First-principles data

Within DFT (r2SCAN), Rb₄HfSe₄ [I-42m, No. 121] is found to have a heat of formation of -1.4 eV atom⁻¹.
Within PET-MAD-S 1.6 (machine-learned potential), Ga2AlN2P [Imm2] is found to have a heat of formation of -0.6 eV atom⁻¹.
Within DFT-PBEsol, PbSn₂ZnSe₄ [Pmm2, No. 25] is found to have a heat of formation of -0.4 eV atom⁻¹.
CoFe₂Si [Fm-3m, No. 225] was studied in MACE-MPA-0 (machine-learned potential), where its heat of formation equals -0.2 eV atom⁻¹.
Within rev-vdW-DF2, HfSnS₂Te₂ [P-3m1, No. 164] is found to have a heat of formation of -0.7 eV atom⁻¹.
Within DFT-PBEsol, CdZn₂STe₂ [C222, No. 21] is found to have a heat of formation of -0.3 eV atom⁻¹.
Within DFT (r2SCAN), Zr₂Br₅Cl [Amm2, No. 38] (remark: doubtful: it includes the strain energy of another functional's geometry) is found to have a heat of formation of -1.8 eV atom⁻¹.
Pb₂Sn₂CdS₅ [R3m, No. 160] was studied in BEEF-vdW (remark: doubtful: it includes the strain energy of another functional's geometry), where its heat of formation equals -0.5 eV atom⁻¹.